Simulation summary

Crystal; Symmetry; Functional; Remark; Result
Na4NdPu3S8; R-3m; r2SCAN shifted to the HSE06 gap; -; "long-wavelength limit of the optical refractive index n_∞ 2.27; ε_inf 5.14; n(589 nm) 2.46; birefringence Δn at long wavelengths 0.251; Δn(589 nm) 0.397; direct absorption edge (α = 1 μm⁻¹) 2.33 eV"
Nb4SiTe4; Pbam; r2SCAN+rVV10; -; "average QTAIM atomic volume of Nb 15.2 Å^3; average QTAIM atomic volume of Si 14.8 Å^3; average QTAIM atomic volume of Te 40.0 Å^3"
Ni2MnTe3; C2/m; r²SCAN; -; "Ni 3d contribution to N(E_F) in states per eV per Ni atom 0.88; Mn 3d contribution to N(E_F) in states per eV per Mn atom 0.36; Te 5s contribution to N(E_F) in states per eV per Te atom 0.018; Te 5p contribution to N(E_F) in states per eV per Te atom 0.52"
Ni3RhIr; P-1; r²SCAN; -; "DOS at E_F with SOC 1.04 per eV per atom; cohesive energy E_c including the spin-orbit interaction 5.05 eV/atom"
ordered Mg0.5Cd0.5Se; Pmc21; r2SCAN+rVV10; -; electron band mass 0.18 m_e
Ba4IrAg; C2/c; r²SCAN; -; "G-modulus 6.3 GPa; Young modulus 16.4 GPa; Poisson ratio 0.31; ρ 5.47 g/cc; B 13.3 GPa; universal anisotropy 4.5"
Y2Ni2Al; Cmmm; r²SCAN; -; "L* (CIELAB colour) 80; CIELAB a* -1; b* value 5; CIE 1976 a,b chroma 5"
ScHf2P2; P4/mbm; r²SCAN; metallic, and in good metals electrons carry most of the heat; "Pugh's ratio B/G 1.43; P-wave velocity V_P 5.47 km/s; speed of sound (transverse waves) 3.29 km/s; Debye sound velocity v_D 3.64 km/s; Debye temperature (Θ_D) 419 K; theoretical minimum κ_L 1.0 W/mK"
C16H15N3O2; P-1; r2SCAN+rVV10; -; E_form -0.16 eV/atom
La2NiAl7Ge4; P-421m; r²SCAN; -; "average QTAIM atomic volume of La 22.2 Å^3; average QTAIM atomic volume of Ni 30.5 Å^3; average QTAIM atomic volume of Al 10.9 Å^3; average QTAIM atomic volume of Ge 30.6 Å^3"
Li4CaIn8; I4/mmm; r²SCAN; -; "Re(ε) at 633 nm -17; imaginary permittivity ε″ at 633 nm 23"
Mn(BF4)F; C2/c; r2SCAN+U; -; "G-modulus 14.1 GPa; Young modulus 35.4 GPa; Poisson ratio 0.26; ρ 2.91 g/cc; B 17.8 GPa; universal anisotropy 4.9"